DFT results

We ran r2SCAN on the (101) facet of Sc3Ba4O10 [I4/mmm] (Ba termination above O, Ba, O, Ba and O and, on the other side, O termination above Ba and O) and found that its average surface formation energy is 0.86 J m⁻² and its average tensile surface stress (τ11 + τ22)/2 is 0.4 N/m. When H at an interstitial site in 2H-copper indium oxide is calculated with HSE06, the donor level (+/0) above Ev is 0.69 eV and the donor level (+/0) below Ec is 0.99 eV. When Ca vacancy (V_Ca) diffusion in CuCa6Sb2 [P-62m] (path: the easiest that leads in all three directions) is calculated with r2SCAN+rVV10 on a learned potential's paths, the energy barrier for 3D migration is 0.64 eV. When the (111) surface of GdAl2 [Fd-3m] (ending in half a plane of Gd over Al) is calculated with r2SCAN, the WF is 3.44 eV. When the (112) facet of SnFeRh2 [I4/mmm] (SnFeRh2 termination above SnFeRh2) is calculated with r2SCAN, the magnetic moment within the atomic spheres of the uppermost Rh atoms is 0.47 μB and the magnetic moment within the atomic spheres of the uppermost Fe atoms is 3.45 μB. When the (110) facet of half-Heusler SnPtMn [F-43m] (SnPtMn termination above SnPtMn) is calculated with r2SCAN, the magnetic moment within the atomic spheres of the uppermost Mn atoms is 4.22 μB. We ran HSE06 on the (10-10) facet of Zn5Te4Se [P3m1] (Zn5Te5 termination above Zn5Te3Se2, from the bulk band edges) and found that its E_vac − E_CBM is 4.07 eV. We ran HSE06 on a Si vacancy in Al4SiC4 [P6_3mc] and found that its double donor level (2+/+) above Ev is 1.04 eV and its double donor level (2+/+) below Ec is 0.89 eV. When the (11-1) surface of Ag3VO4 [C2/c] (ending in half a plane of Ag over O) is calculated with r2SCAN, the change in distance of the outermost Ag atoms from the slab midplane on relaxation is -0.28 Å. We ran r2SCAN with HSE06 band edges on substitutional Nb on the Ti site in ZnTiB2O6 [P2_1/c] and found that its PL band width W(300 K) for hole capture by the 0 state is 0.69 eV. We ran r2SCAN on the (010) facet of Pd3La4Si [Pmm2] (La2Pd2 termination above La2PdSi and, on the other side, La2PdSi termination above La2Pd2) and found that its average surface formation energy is 1.00 J m⁻² and its average tensile surface stress (τ11 + τ22)/2 is 1.1 N/m. We ran r2SCAN with HSE06 band edges on a Sr vacancy in HfSrSi3O9 [P-6c2] (remark: further charges may be stable) and found that its number of unpaired electrons in the -1 charge state is 1 and its number of unpaired electrons in the -2 charge state is 0.00. We ran DD-RSH-CAM on substitutional F on the O site in Ba(ClO3)2·H2O [C2/c] (Wyckoff 4e, x = 0, y = 0.8, z = 0.25) (remark: further charges may be stable) and found that its donor level (+/0) above Ev is 4.92 eV, its donor level (+/0) below Ec is 5.07 eV, its acceptor level (0/-) above Ev is 5.37 eV and its acceptor level (0/-) below Ec is 4.62 eV. When substitutional K on the Ba site in GaNdBaO4 [P2_12_12_1] is calculated with r2SCAN with HSE06 band edges (remark: 4f levels left out), the acceptor level (0/-) above Ev is 0.91 eV and the acceptor level (0/-) below Ec is 4.57 eV. When a neutral Pd vacancy in orthorhombic palladium disulfide (at the Pd-rich extreme) is calculated with r2SCAN+rVV10, the formation energy E_f is 1.29 eV. We ran r2SCAN on the (01-12) facet of EuBN2 [R-3c] (Eu termination above N) and found that its magnetic moment within the atomic spheres of the uppermost Eu atoms is 6.32 μB.